{"compound": "CsCuSi2", "space_group": "P4_2/mmc", "method": "RS-DDH", "calculated lowest direct band-gap energy E_dir [eV]": 1.711}
{"compound": "ScAlB2N4", "space_group": "Pm", "method": "DD-RSH-CAM", "calculated lowest direct band-gap energy E_dir [eV]": 4.211}
{"compound": "Ag2AlBS4", "space_group": "I-4", "method": "hybrid DFT (HSE06)", "calculated lowest direct band-gap energy E_dir [eV]": 3.424}
{"compound": "BeZnSeTe", "space_group": "P3m1", "system": "at 1 GPa", "method": "hybrid DFT (HSE06)", "calculated lowest direct band-gap energy E_dir [eV]": 2.352}